tetragonal MgZrRuCu in No. 99 / PBEsol / resistivity ρ at 300 K 27 μΩ·cm
monoclinic Na2AcYTe2S2 in No. 10 / r²SCAN / ρ 4.609 g cm⁻³ / mean nearest-neighbour (NN) spacing 2.956 Å / lattice parameter along the a axis 7.613 Å / b 4.363 Å / c 7.692 Å / lattice angle β of the conventional cell 106.1 degrees